Simulation summary

compound; case; theory; remark; ⁶⁷Zn quadrupolar coupling constant C_Q [MHz]
amorphous InGaZnO4 quenched at 270 K/ps; "Zn atom (bonded to 5 O; 2.94 Å from the defect) at interstitial H (charge -1; as H on metal; nearest metals Ga at 1.6 Å, Zn at 3.0 Å, In at 3.0 Å, Zn at 3.1 Å and Ga at 3.2 Å)"; LAK on r²SCAN geometries; "such values missed their lab check; a learned potential made the glass; usually not the lowest form at this charge; includes a lasting rearrangement of the glass"; -24.9